P42/nmc HfO2 with 75 cation% Zr layered plane by plane into adjacent cation planes normal to the polar phase's c-axis, unstrained Zr24Hf8O64 supercell by HSE06 on r2SCAN+rVV10 geometries → computed electronic band gap (counting any defect levels) 5.81 eV
P21/c monoclinic phase of ZrO2 with Gd dopants at 6.25% of cation sites and charge-neutralizing O vacancies at 1.56% of sites, εxx = εyy = +1% referred to the polar phase's (001) plane, this phase's own lowest-energy orientation, one SQS realization, Zr30Gd2O63 by HSE06 on r2SCAN+rVV10 geometries (remark: not checked against measurements; 4f levels left out) → computed electronic band gap (counting any defect levels) 5.23 eV
V,N-codoped polar orthorhombic HfO2 (Pca2₁) with V on 3.12% of cation sites and N on 1.56% of anion sites, unstressed, a single quasi-random Hf31VO63N supercell, uniform P reversal in which polar and spacer layers trade places by HSE06 on r2SCAN+rVV10 geometries → computed electronic band gap (at the transition state) 4.06 eV
anatase TiO2 with 2 Gd for Ti and 1 O vacancy in 12 formula units, lowest arrangement found, stress-free, space group P1 by DFT (LDA) (remark: not checked against measurements; the anatase cell is partly reconstructed; 4f levels left out) → computed electronic band gap 2.62 eV
polar orthorhombic (Pca21) ZrO2 with Ge on 12.5% of the cation sites, with the dopants clustered on neighbouring sites, stress-free, Zr28Ge4O64 cell, uniform polarization reversal with the polar and spacer layers swapping roles by HSE06 on r2SCAN+rVV10 geometries → computed electronic band gap (at the transition state) 5.40 eV
tetragonal (P42/nmc) HfO2 with N on 9.38% of the anion sites and compensating vacancies on 4.69% of the O sites, stress-free, Hf32O55N6 cell by DFT-PBEsol (remark: not checked against measurements; the tetragonal cell is distorted, and is tetragonal only on average; the atoms moved further after the cell was relaxed, which leaves some stress) → computed electronic band gap (counting any defect levels) 3.48 eV
tetragonal (P42/nmc) HfO2 with In on 6.25% of the cation sites and compensating vacancies on 1.56% of the O sites, clamped to the polar phase's (001) plane at 0% biaxial strain, in its own lowest orientation, one quasi-random Hf30In2O63 cell by HSE06 on r2SCAN+rVV10 geometries (remark: not checked against measurements; the tetragonal cell is distorted, and is tetragonal only on average) → computed electronic band gap (counting any defect levels) 5.17 eV
zb-ZnO:Cd with Cd on 25% of cation sites, relaxed lattice parameters and positions (zero stress), one Zn36Cd12O48 SQS, no configurational averaging by r2SCAN+rVV10 (remark: the same calculation in HSE06 missed its lab check) → computed electronic band gap (counting any defect levels) 0.66 eV
monoclinic (P21/c) ZrO2 with Ge on 6.25% of the cation sites and uncompensated vacancies on 1.56% of the O sites, stress-free, one quasi-random Zr30Ge2O63 cell by DFT-PBEsol (remark: not checked against measurements) → computed electronic band gap (counting any defect levels) 2.37 eV
P21/c monoclinic phase of HfO2 with Gd dopants at 6.25% of cation sites and charge-neutralizing O vacancies at 1.56% of sites, εxx = εyy = -2% referred to the polar phase's (001) plane, this phase's own lowest-energy orientation, one SQS realization, Hf30Gd2O63 by HSE06 on r2SCAN+rVV10 geometries (remark: not checked against measurements; 4f levels left out) → computed electronic band gap (counting any defect levels) 5.41 eV
perovskite SrTiO3 with 5 Ti replaced by Sn in a supercell of 8 formula units, stress-free P1 structure, one SQS configuration by HSE06 on r2SCAN+rVV10 geometries (remark: not checked against measurements; its symmetry isn't settled) → computed electronic band gap 4.38 eV
charge-compensated La/Ga co-doped polar orthorhombic ZrO2 (Pca2_1) with La on 3.12% and Ga on 3.12% of cation sites and vacancies on 1.56% of O sites, stress-free, one Zr30LaGaO63 SQS, most favourable unconstrained ferroelectric reversal path identified in a cell of 32 f.u. by HSE06 on r2SCAN+rVV10 geometries → computed electronic band gap (at the transition state) 5.14 eV
La-doped wurtzite GaN with La on 8.33% of cation sites, (0001) film, biaxial strain ε = -3%, one quasi-random cation arrangement in a Ga44La4N48 cell by DFT-PBEsol (remark: the same calculation in HSE06 missed its lab check) → computed electronic band gap (counting any defect levels) 1.52 eV
wurtzite GaN co-doped with Be (4.17% of cation sites) and Ti (4.17% of cation sites), relaxed lattice parameters and positions (zero stress), one Ga44Be2Ti2N48 SQS, no configurational averaging by DFT-PBEsol (remark: the same calculation in HSE06 missed its lab check) → computed electronic band gap (counting any defect levels) 2.06 eV
wurtzite Al0.67Sc0.33N with O on 6.25% of the anion sites and compensating vacancies on 2.08% of the cation sites, stress-free, one quasi-random Al31Sc16N45O3 cell by hybrid DFT (HSE06) (remark: this method missed its lab check) → computed electronic band gap (counting any defect levels) 4.41 eV
Y+V co-substituted ZrO2 with the tetragonal P42/nmc structure (cation-site fractions: 3.12% Y, 3.12% V), relaxed lattice parameters and positions (zero stress), one Zr30YVO64 SQS, no configurational averaging by DFT (r2SCAN) (remark: not checked against measurements) → computed electronic band gap (counting any defect levels) 2.98 eV